DFT results

Boltzmann equation in the hybrid HSE06, with Al's mass set to 114.8 gives Al2 O6 W1 (P42/mnm, no. 136) (temperature: 300, grain: 20, mass of: Al, mass: 114.8) a mean lattice thermal conductivity at 300 K by the Boltzmann equation in HSE06, with one element's mass changed of 12.64 W/(m K), a lattice thermal conductivity in its best direction at 300 K by the Boltzmann equation in HSE06, with one element's mass changed of 12.92 W/(m K), a lattice thermal conductivity in its worst direction at 300 K by the Boltzmann equation in HSE06, with one element's mass changed of 12.10 W/(m K), a ratio of the best direction's lattice thermal conductivity to the worst's at 300 K by the Boltzmann equation in HSE06, with one element's mass changed of 1.07, a mean lattice thermal conductivity with one isotope of each element at 300 K by the Boltzmann equation in HSE06, with one element's mass changed of 12.68 W/(m K) and a mean width of the phonons, as a share of their frequency, at 300 K by the Boltzmann equation in HSE06, with one element's mass changed of 1.98 %.
Boltzmann equation in the hybrid HSE06, with Ge's mass set to 28.1 predicts that Ge1 N4 Sn1 Zn2 (Pmn21, no. 31) (temperature: 300, mass of: Ge, mass: 28.1) has a mean lattice thermal conductivity at 300 K by the Boltzmann equation in HSE06, with one element's mass changed of 45.74 W/(m K), a lattice thermal conductivity in its best direction at 300 K by the Boltzmann equation in HSE06, with one element's mass changed of 48.30 W/(m K), a lattice thermal conductivity in its worst direction at 300 K by the Boltzmann equation in HSE06, with one element's mass changed of 41.84 W/(m K), a ratio of the best direction's lattice thermal conductivity to the worst's at 300 K by the Boltzmann equation in HSE06, with one element's mass changed of 1.15, a mean lattice thermal conductivity with one isotope of each element at 300 K by the Boltzmann equation in HSE06, with one element's mass changed of 49.60 W/(m K) and a mean width of the phonons, as a share of their frequency, at 300 K by the Boltzmann equation in HSE06, with one element's mass changed of 0.63 %.
Boltzmann equation in the hybrid HSE06, with Te's mass set to 79 gives C1 Te1 Y2 (R-3m, no. 166) (temperature: 300, mass of: Te, mass: 79.0) (remark: without scattering by electrons; metallic, and in good metals electrons carry most of the heat; the lattice part leaves out scattering by electrons, so may be too high) a mean lattice thermal conductivity at 300 K by the Boltzmann equation in HSE06, with one element's mass changed of 6.55 W/(m K), a lattice thermal conductivity in its best direction at 300 K by the Boltzmann equation in HSE06, with one element's mass changed of 7.36 W/(m K), a lattice thermal conductivity in its worst direction at 300 K by the Boltzmann equation in HSE06, with one element's mass changed of 6.15 W/(m K), a ratio of the best direction's lattice thermal conductivity to the worst's at 300 K by the Boltzmann equation in HSE06, with one element's mass changed of 1.20, a mean lattice thermal conductivity with one isotope of each element at 300 K by the Boltzmann equation in HSE06, with one element's mass changed of 6.65 W/(m K) and a lattice thermal conductivity along a at 300 K by the Boltzmann equation in HSE06, with one element's mass changed of 6.15 W/(m K).
Boltzmann equation in the hybrid HSE06, with Cd's mass set to 24.3 predicts that chalcopyrite CdSiAs2 (temperature: 300, mass of: Cd, mass: 24.3) has a mean lattice thermal conductivity at 300 K by the Boltzmann equation in HSE06, with one element's mass changed of 18.48 W/(m K), a lattice thermal conductivity in its best direction at 300 K by the Boltzmann equation in HSE06, with one element's mass changed of 19.17 W/(m K), a lattice thermal conductivity in its worst direction at 300 K by the Boltzmann equation in HSE06, with one element's mass changed of 17.10 W/(m K), a ratio of the best direction's lattice thermal conductivity to the worst's at 300 K by the Boltzmann equation in HSE06, with one element's mass changed of 1.12, a mean lattice thermal conductivity with one isotope of each element at 300 K by the Boltzmann equation in HSE06, with one element's mass changed of 18.59 W/(m K) and a mean width of the phonons, as a share of their frequency, at 300 K by the Boltzmann equation in HSE06, with one element's mass changed of 0.63 %.
Boltzmann equation in the hybrid HSE06, with Mg's mass set to 65.4 predicts that ilmenite-type MgGeO3 (R-3) (temperature: 300, mass of: Mg, mass: 65.4) has a mean lattice thermal conductivity at 300 K by the Boltzmann equation in HSE06, with one element's mass changed of 14.23 W/(m K), a lattice thermal conductivity in its best direction at 300 K by the Boltzmann equation in HSE06, with one element's mass changed of 15.00 W/(m K), a lattice thermal conductivity in its worst direction at 300 K by the Boltzmann equation in HSE06, with one element's mass changed of 12.69 W/(m K), a ratio of the best direction's lattice thermal conductivity to the worst's at 300 K by the Boltzmann equation in HSE06, with one element's mass changed of 1.18, a mean lattice thermal conductivity with one isotope of each element at 300 K by the Boltzmann equation in HSE06, with one element's mass changed of 14.66 W/(m K) and a mean width of the phonons, as a share of their frequency, at 300 K by the Boltzmann equation in HSE06, with one element's mass changed of 1.39 %.
Boltzmann equation in the hybrid HSE06, with Nd's mass set to 88.9 gives Nd2Si2O7 (C2/m) (temperature: 300, mass of: Nd, mass: 88.9) a mean lattice thermal conductivity at 300 K by the Boltzmann equation in HSE06, with one element's mass changed of 6.35 W/(m K), a lattice thermal conductivity in its best direction at 300 K by the Boltzmann equation in HSE06, with one element's mass changed of 8.70 W/(m K), a lattice thermal conductivity in its worst direction at 300 K by the Boltzmann equation in HSE06, with one element's mass changed of 4.31 W/(m K), a ratio of the best direction's lattice thermal conductivity to the worst's at 300 K by the Boltzmann equation in HSE06, with one element's mass changed of 2.02, a mean lattice thermal conductivity with one isotope of each element at 300 K by the Boltzmann equation in HSE06, with one element's mass changed of 6.39 W/(m K) and a mean width of the phonons, as a share of their frequency, at 300 K by the Boltzmann equation in HSE06, with one element's mass changed of 2.14 %.
Boltzmann equation in the hybrid HSE06, with Al's mass set to 88 predicts that CuCdAlTe3 (Cc) (temperature: 300, mass of: Al, mass: 88.0) has a mean lattice thermal conductivity at 300 K by the Boltzmann equation in HSE06, with one element's mass changed of 4.36 W/(m K), a lattice thermal conductivity in its best direction at 300 K by the Boltzmann equation in HSE06, with one element's mass changed of 4.77 W/(m K), a lattice thermal conductivity in its worst direction at 300 K by the Boltzmann equation in HSE06, with one element's mass changed of 4.01 W/(m K), a ratio of the best direction's lattice thermal conductivity to the worst's at 300 K by the Boltzmann equation in HSE06, with one element's mass changed of 1.19, a mean lattice thermal conductivity with one isotope of each element at 300 K by the Boltzmann equation in HSE06, with one element's mass changed of 4.40 W/(m K) and a mean width of the phonons, as a share of their frequency, at 300 K by the Boltzmann equation in HSE06, with one element's mass changed of 1.70 %.
Boltzmann equation in the hybrid HSE06, with Cs's mass set to 300 predicts that Cs2 Sn1 Te4 Zn1 (I-42m, no. 121) (temperature: 300, grain: 20, mass of: Cs, mass: 300.0) has a mean lattice thermal conductivity at 300 K by the Boltzmann equation in HSE06, with one element's mass changed of 0.66 W/(m K), a lattice thermal conductivity in its best direction at 300 K by the Boltzmann equation in HSE06, with one element's mass changed of 1.33 W/(m K), a lattice thermal conductivity in its worst direction at 300 K by the Boltzmann equation in HSE06, with one element's mass changed of 0.32 W/(m K), a ratio of the best direction's lattice thermal conductivity to the worst's at 300 K by the Boltzmann equation in HSE06, with one element's mass changed of 4.11, a mean lattice thermal conductivity with one isotope of each element at 300 K by the Boltzmann equation in HSE06, with one element's mass changed of 0.67 W/(m K) and a mean width of the phonons, as a share of their frequency, at 300 K by the Boltzmann equation in HSE06, with one element's mass changed of 4.23 %.
Boltzmann equation in the hybrid HSE06, with O's mass set to 32 gives Ba1 O6 Ta4 (P4/mmm, no. 123) (temperature: 300, mass of: O, mass: 32.0) (remark: without scattering by electrons; metallic, and in good metals electrons carry most of the heat; the lattice part leaves out scattering by electrons, so may be too high) a mean lattice thermal conductivity at 300 K by the Boltzmann equation in HSE06, with one element's mass changed of 10.23 W/(m K), a lattice thermal conductivity in its best direction at 300 K by the Boltzmann equation in HSE06, with one element's mass changed of 12.37 W/(m K), a lattice thermal conductivity in its worst direction at 300 K by the Boltzmann equation in HSE06, with one element's mass changed of 5.94 W/(m K), a ratio of the best direction's lattice thermal conductivity to the worst's at 300 K by the Boltzmann equation in HSE06, with one element's mass changed of 2.08, a mean lattice thermal conductivity with one isotope of each element at 300 K by the Boltzmann equation in HSE06, with one element's mass changed of 10.31 W/(m K) and a lattice thermal conductivity along a at 300 K by the Boltzmann equation in HSE06, with one element's mass changed of 12.37 W/(m K).
Boltzmann equation in the hybrid HSE06, with Cd's mass set to 200.6 gives Ag1 Al1 Cd2 S4 (I-42m, no. 121) (temperature: 300, grain: 20, mass of: Cd, mass: 200.6) a mean lattice thermal conductivity at 300 K by the Boltzmann equation in HSE06, with one element's mass changed of 2.94 W/(m K), a lattice thermal conductivity in its best direction at 300 K by the Boltzmann equation in HSE06, with one element's mass changed of 3.03 W/(m K), a lattice thermal conductivity in its worst direction at 300 K by the Boltzmann equation in HSE06, with one element's mass changed of 2.76 W/(m K), a ratio of the best direction's lattice thermal conductivity to the worst's at 300 K by the Boltzmann equation in HSE06, with one element's mass changed of 1.10, a mean lattice thermal conductivity with one isotope of each element at 300 K by the Boltzmann equation in HSE06, with one element's mass changed of 2.97 W/(m K) and a mean width of the phonons, as a share of their frequency, at 300 K by the Boltzmann equation in HSE06, with one element's mass changed of 2.27 %.
Boltzmann equation in the hybrid HSE06, with Na's mass set to 92 predicts that NaP4N7 (C2/c) (temperature: 300, mass of: Na, mass: 92.0) has a mean lattice thermal conductivity at 300 K by the Boltzmann equation in HSE06, with one element's mass changed of 12.83 W/(m K), a mean lattice thermal conductivity with one isotope of each element at 300 K by the Boltzmann equation in HSE06, with one element's mass changed of 12.84 W/(m K), a mean width of the phonons, as a share of their frequency, at 300 K by the Boltzmann equation in HSE06, with one element's mass changed of 1.16 %, a share of the lattice thermal conductivity that is tunnelling between modes at 300 K by the Boltzmann equation in HSE06, with one element's mass changed of 3.79 %, a share of the heat-carrying phonons' scattering that is by four-phonon collisions at 300 K by the Boltzmann equation in HSE06, with one element's mass changed of 9.1 % and a free path beyond which half of the heat is carried at 300 K by the Boltzmann equation in HSE06, with one element's mass changed of 16.2 nm.
Boltzmann equation in the hybrid HSE06, with Li's mass set to 1 gives Li2BaMg(PO4)2 (P-3) (temperature: 300, mass of: Li, mass: 1.0) a mean lattice thermal conductivity at 300 K by the Boltzmann equation in HSE06, with one element's mass changed of 3.08 W/(m K), a lattice thermal conductivity in its best direction at 300 K by the Boltzmann equation in HSE06, with one element's mass changed of 3.43 W/(m K), a lattice thermal conductivity in its worst direction at 300 K by the Boltzmann equation in HSE06, with one element's mass changed of 2.39 W/(m K), a ratio of the best direction's lattice thermal conductivity to the worst's at 300 K by the Boltzmann equation in HSE06, with one element's mass changed of 1.43, a mean lattice thermal conductivity with one isotope of each element at 300 K by the Boltzmann equation in HSE06, with one element's mass changed of 3.10 W/(m K) and a mean width of the phonons, as a share of their frequency, at 300 K by the Boltzmann equation in HSE06, with one element's mass changed of 3.90 %.